Compound & Space group & Method & Remark & Result \\
\hline
Rb2AuF6 & C2/m & r2SCAN & - & principal component of the electric field gradient at the rubidium site 1.01 ×10²¹ V/m²; Rb quadrupolar asymmetry parameter η$_{Q}$ 0.06; magnitude of e²qQ/h at the Rb site 3.27 MHz; highest ν$_{NQR}$(Rb) 1.64 MHz \\
Nb$_{3}$BAs & Cmcm & r2SCAN & - & intensity reflection coefficient at 450 nm 48 %; intensity reflection coefficient at 550 nm 52 %; intensity reflection coefficient at 633 nm 54 %; intensity reflection coefficient at 650 nm 54 % \\
GdAg$_{3}$Br$_{6}$ & C2 & r2SCAN+rVV10 & - & electron DOS mass m$_{de}$ 32 m0; effective conduction band density of states (300 K) 4.6e+21 cm^-3; gap to the next-higher conduction band in the same spin channel 0.05 eV; energy of the opposite-spin conduction band minimum above the CBM 0.35 eV; hole effective mass 1.4 m0; m$_{dh}$* 3.0 m0 \\
BaSrZrSnO$_{6}$ & F-43m & r2SCAN shifted to the HSE06 gap & - & photon energy at which the direct absorption coefficient reaches 10 μm⁻¹ 6.63 eV; linear absorption coefficient (direct transitions, 589 nm) 0.00 per μm; ideal solar cell efficiency η (thickness L = 0.5 μm, direct absorption) 0.0 % \\
CaCoCmO$_{4}$ & I4mm & r2SCAN+U & - & largest on-site spin moment (sphere-integrated) 6.32 Bohr magnetons \\
ScMo$_{2}$O$_{6}$ & P2$_{1}$ & HSE06 & - & largest unsigned sphere-projected magnetic moment among molybdenum sites 1.02 Bohr magnetons \\
LaCu$_{2}$GeN & Cmcm & r2SCAN & - & mean Bader charge on lanthanum atoms 1.75 e; mean Bader charge on copper atoms 0.13 e; mean Bader charge on germanium atoms -0.45 e; mean Bader charge on nitrogen atoms -1.56 e \\
CrFeRh & I4mm & r2SCAN & metallic, and in good metals electrons carry most of the heat & K/μ 2.25; longitudinal wave velocity 5.42 km s⁻¹; shear sound velocity 2.86 km s⁻¹; Debye sound velocity v$_{D}$ 3.20 km s⁻¹; Debye temperature (Θ$_{D}$) 401 K; theoretical minimum κ$_{L}$ 1.1 W m-1 K-1 \\
GaC$_{3}$NH$_{12}$ & R3m & r2SCAN+rVV10 & - & mean Bader charge on nitrogen atoms -1.14 e; mean Bader charge on hydrogen atoms -0.07 e; mean Bader charge on gallium atoms 1.17 e; mean Bader charge on carbon atoms 0.28 e \\
MgVO(AsO$_{4}$) & P2$_{1}$2$_{1}$2$_{1}$ & r2SCAN & - & rate of change of the band gap with pressure -17.6 meV/GPa; calculated band-gap deformation potential dE_g/d ln V 1.07 eV; calculated direct band gap deformation potential ∂E$_{g}$,dir/∂ln V 1.10 eV; logarithmic derivative of the magnetic moment with respect to volume 0.22; hydrostatic bulk modulus 61.0 GPa \\
filled beta-cristobalite-type CsTaN$_{2}$ & Fd-3m & r2SCAN & - & closest Ta–N contact distance 1.92 angstrom; closest Cs–N contact distance 3.68 angstrom \\
Eu$_{2}$AgTe$_{4}$ & P-4m2 & r2SCAN+rVV10 & - & ρλ figure of merit along the worst transport axis 151 ×10⁻¹⁶ Ω m²; transport spin polarisation -51 % \\